compound	space group	case	theory	result
(1 0 0)-oriented Ra$_2$TeF$_2$ surface	I4/mmm	8.9 Å film	HSEsol	electron affinity 1.6 eV
Ta5Co	C2/m	(100) surface, 9.6 Å film	PBEsol+DMFT	largest lasting moment of a d shell in the paramagnet 0.513 μB; largest instantaneous moment of a d shell 1.534 μB; mass enhancement of the quasiparticles 1.263
KTlI2	C2/m	-	TPSS	volume 46 Å³/atom
Co$_3$AsO$_8$	R$\bar{3}$m	-	r2SCAN	density of states within about 0.4 eV of the Fermi level 0.472 states/eV per atom; spin polarisation near the Fermi level -75.37 %; largest spin moment on one atom 0.477 μB